DFT results

Ca2Ir2I (space group P-6m2) by r2SCAN meta-GGA (remark: the magnetic order is undecided) → energetic preference for ferromagnetism over the lowest-lying alternative ordering 1 meV per magnetic atom